First-principles data

Within HISS, SrAuZn3 (100) (space group I4mm) (slab thickness = 4.3 Å) (remark: doubtful: it includes the strain energy of another functional's geometry) is found to have a surface formation energy of 0.81 J/m2.

Within PET-MAD-S 1.6 (machine-learned potential), the (100) surface of In5PAs4 (space group I4/mmm) (7.9 Å film) is found to have a surface formation energy of 0.59 J/m2.